Computed values

[OFR2] C₆H₁₀Te₆ [No. 5], at 6 GPa: N(E) within ~0.4 eV of E_F = 0.161 states/eV per atom
[SCAN+rVV10] TaSn3SSe7 [P3m1]: N(E) within ~0.4 eV of E_F = 0.207 states/eV per atom